Computed values

At the RPBE//rev-vdW-DF2 level, the surface reaction CH3CH(CH3)OH(ads) → CH3C(CH3)OH(ads) + H(ads) on Ru(0001) precovered with 1.9 ethylcyclopentadienyl groups per nm² (cell cross-section 1.59 nm^2) (remark: the clean surface's cell may differ in width) shows a transition-state energy relative to that on the clean surface, both referenced to the gas phase of 0.62 eV.
According to r2SCAN+rVV10//rev-vdW-DF2, the reaction Mo(C6H6)2* → Mo(C6H6)* + C6H6* on Mo(110) precovered with 11.4 H per nm² (1.75 nm² cell) (remark: the same calculation in rev-vdW-DF2 missed its lab check on clean surfaces' barriers; the clean surface's value is doubtful; DFT didn't follow the whole path; it binds differently on the clean surface) has a transition-state energy relative to that on the clean surface, both referenced to the gas phase of 1.43 eV.